{"formula": "α-cristobalite SiO2(101) with a single-silanol density of 4.9 nm⁻²", "case": "reaction O-AlMe(OiPr)* + N2H4 → O-Al(OiPr)(NHNH2)* + CH4 (co-reactant's ligand exchange; following O-H* + AlMe2(OiPr) → O-AlMe(OiPr)* + CH4; the grafted Al is bonded to one O and one OH of the surface), periodic cell with a 1.63 nm² cross section", "xc": "r2SCAN+rVV10", "ΔE_ZPE for the forward barrier from the adsorbed state [eV]": -0.15, "zero-point energy correction to the transition-state energy relative to the separated reactants [eV]": -0.05, "vibrational zero-point energy of the separated products relative to the separated reactants [eV]": 0.00}
{"formula": "otherwise clean Si(001)-2×1", "case": "reaction F* + H* → HF(g) (recombinative desorption) at neighbouring atoms of two dimers in one row (Si-F and Ge-H), 2.36 nm² cell", "xc": "r2SCAN+rVV10", "remark": "the reference surface relaxed to a lower form", "zero-point vibrational energy correction to the activation barrier [eV]": -0.09, "zero-point energy correction to ΔE, products separated [eV]": -0.04}
{"formula": "hydroxylated α-Al2O3(0001), with 15.3 bridging OH per nm²", "case": "reaction O-BCl2* + H2O → O-BCl(OH)* + HCl (co-reactant's ligand exchange; following O-H* + BCl3 → O-BCl2* + HCl; the grafted B is bonded to one O of the surface), 1.37 nm² cell", "xc": "r2SCAN+rVV10", "ΔE_ZPE for the forward barrier from the adsorbed state [eV]": -0.02, "zero-point energy correction to the transition-state energy relative to the separated reactants [eV]": 0.07, "ZPE contribution to the adsorption energy of the intact reactant [eV]": 0.09, "vibrational zero-point energy of the separated products relative to the separated reactants [eV]": 0.01}
{"formula": "germanium (100) surface in the 2×1 reconstruction with one fluorine atom at each end of every dimer", "case": "etch step (*Ge)2(*GeF)GeF + NH3(g) → (*Ge)2(*GeF)Ge(NH2) + HF(g) (NH3 replacing F), periodic slab with a lateral area of 1.28 nm²", "xc": "r2SCAN+rVV10", "ZPE(TS) − ZPE(adsorbed reactant) [eV]": -0.12, "ZPE correction to the transition-state energy relative to the separated reactants [eV]": 0.01, "change in zero-point energy upon adsorption, before reaction [eV]": 0.13, "vibrational zero-point energy of the separated products relative to that of the separated reactants [eV]": -0.05}
{"formula": "otherwise clean 2×4-reconstructed InP(001) with mixed (heteronuclear) dimers", "case": "reaction AsH2C(CH3)3(g) + Cl* → AsHC(CH3)3* + HCl(g) (exchange with a surface group; the molecule's H atom bonds to the surface group's Cl atom, and the rest of the molecule stays on the surface) at a surface In atom, next to one H-capped P atom, supercell area 2.77 nm²", "xc": "r2SCAN+rVV10", "ΔE_ZPE for the forward barrier from the adsorbed state [eV]": -0.09, "zero-point energy correction to the transition-state energy relative to the separated reactants [eV]": -0.08, "ZPE contribution to the adsorption energy of the intact reactant [eV]": 0.01, "vibrational zero-point energy of the separated products relative to the separated reactants [eV]": -0.05}